First-principles data

* gaseous SiH2(NiPr2), name: (diisopropylamido)dihydridosilicon: ωB97X-D3(BJ) Hirshfeld charge on the Si atom 0.18 e, Hirshfeld charge on each lone H on the central Si -0.08 e, Hirshfeld charge on the diisopropylamido ligand -0.02 e, Hirshfeld spin population on the Si atom 0.68, Hirshfeld spin population on each lone H on the central Si 0.06, Hirshfeld spin population on the diisopropylamido ligand 0.20
* gaseous SiF2(OtBu)⁻, singlet, anion of: (tert-butoxo)difluorosilicon: ωB97X-D3(BJ) Hirshfeld charge on the Si atom -0.03 e, Hirshfeld charge on each F atom -0.30 e, Hirshfeld charge on the tert-butoxo ligand -0.39 e
* gaseous SiHMeCl⁻, singlet, anion of: chlorohydrido(methyl)silicon: ωB97X-D3(BJ) Hirshfeld charge on the Si atom -0.20 e, Hirshfeld charge on the lone H on the central Si -0.15 e, Hirshfeld charge on the methyl ligand -0.27 e, Hirshfeld charge on the Cl atom -0.37 e
* gaseous SiCl2(OMe), name: dichloro(methoxo)silicon: ωB97X-D3(BJ) Hirshfeld charge on the Si atom 0.34 e, least positive Hirshfeld charge on one Cl atom -0.12 e, most positive Hirshfeld charge on one Cl atom -0.11 e, Hirshfeld charge on the methoxo ligand -0.12 e, Hirshfeld spin population on the Si atom 0.67, lowest Hirshfeld spin population on one Cl atom 0.11